Simulation summary

Task: estimate the vdW-DF2 result for MoO₂Cl₂(ads) on the clean (001) surface of tetragonal W₂N isotypic with β-Mo₂N (molecular adsorption, coverage 0.68 nm⁻²) (remark: the surface is metastable, as it has a lower form).
Answer: shortest bond from adsorbate O to surface W 1.98 Å